Q: What does HISS give for a regular Si-Si bond near the interface of SiO2 on Si(001) under 1.5% biaxial compression (1.5 Å into the Si from interface 1, at a site bonded to 1 O + 3 Si, Fermi level at the VBM of Si) (remark: one site in one model; not checked against measurements)?
A: The formation energy from the neutral site as built (charge +2) is 1.00 eV.

Q: What does HISS give for a regular O atom (as a self-trapping site) near the interface of amorphous HfO2 on amorphous SiO2 (0.3 Å into the amorphous HfO2 from interface 1, at a site bonded to 1 Hf + 1 Si, Fermi level at the VBM of amorphous HfO2) (remark: one site in one model; not checked against measurements)?
A: The formation energy from the neutral site as built (charge 0) is 0.00 eV.